compound  system  method  remark  electric quadrupole coupling constant C_Q of the O-17 nucleus [MHz]  EFG asymmetry parameter η
amorphous InGaZnO4 of low density (5.53 g/cm³)  O atom (bonded to 1 In and 3 Zn; 3.81 Å from the defect) at an O vacancy (charge 0; the missing O was bonded to 1 In, 1 Ga and 1 Zn; nearest metals Ga at 1.6 Å, In at 1.8 Å, Zn at 1.9 Å, Zn at 3.1 Å and Zn at 3.1 Å)  r2SCAN  such values missed their lab check; a learned potential made the glass; includes a lasting rearrangement of the glass  -3.69  0.65